Computed values

r2SCAN ΔSCF on HSE06 geometries run on 4H-SiC with SiO₂ films on its polar faces (model 3), Si atom (bonded to 1 H at 1.81 Å and 3 C at 1.84 to 1.86 Å; bonded to the added H; 5.9 Å into the 4H-SiC from the interface at the Si face (0001) of 4H-SiC) at interstitial H (charge +1; 4.5 Å into the 4H-SiC from the interface at the Si face (0001) of 4H-SiC) in a stack (remark: atoms' shifts narrowly missed their lab check; one small model of the interface; the frozen core made Si's shifts 12% too large in test molecules) finished: Si 2p core-level shift (CLS) referenced to the same atom in the defect-free cell = 1.06 eV